Computed values

According to r²SCAN, cubic Pd15Mn8Ge8H (space group F-43m) has a formation energy per atom of -0.40 eV atom⁻¹.
According to DD-r²SCANH, LiCaB9 (space group P4/mmm) has a theoretical energy gap of 0.83 eV.
According to r²SCAN, tetragonal Mg-Ti-Hg compound Mg8TiHg7 (space group I4/mmm) has a maximum local moment m_max of 1.37 μ_B, a net magnetization of 0.00 T, an abs(P(EF)) of 0.00 % and a lowest energy among non-FM spin configurations, referenced to FM of -28 meV per magnetic atom.
At the r²SCAN+U level, monoclinic Ti9Ca10H4O26 (space group Pm) shows a theoretical Eg^dir of 2.49 eV.
At the r²SCAN+U level, monoclinic Ni11O12 (nickel oxide) (space group C2) shows a cell volume per atom of 9.3 Å³/atom.
At the r²SCAN level, CaNi3Zn8 (space group I41/amd) shows a density ρ of 7.12 g/cm³, a ΔE vs. competing phases of 51 meV/atom, a cohesive energy Ec of 2.55 eV atom⁻¹ and a total DOS at the Fermi energy of 0.48 per eV per atom.
At the r²SCAN+rVV10 level, monoclinic Mg2HgZn2S5 (magnesium mercury zinc sulfide) (space group C2) shows a formation energy per atom of -1.08 eV atom⁻¹.
According to r²SCAN+rVV10, PdRuIr2Te8 (space group P21/m) has a K0 of 95 GPa.